oxygen vacancy near the interface of (0001)-oriented GaN with Al$_{2}$O$_{3}$, a-Al$_{2}$O$_{3}$/GaN(000$\bar{1}$) N-face, interface 2, 3.8 Å into the a-Al$_{2}$O$_{3}$, site bonded to 4 Al
functional: HSE06 hybrid DFT
remark: one site in one model; shallow levels aren't counted; a lower structure may be missing
thermodynamically stable charge state for all Fermi levels in the GaN gap: 2 e

Ga dangling bond (backed by three N) with added F near the interface of SiO2 on the polar faces of GaN, 0.7 Å deep in GaN, interface 1, Ga-face (0001) GaN/SiO$_{2}$
functional: r2SCAN meta-GGA
remark: one site in one model; shallow levels aren't counted; a lower structure may be missing
thermodynamically stable charge state for all Fermi levels in the GaN gap: 0.00 e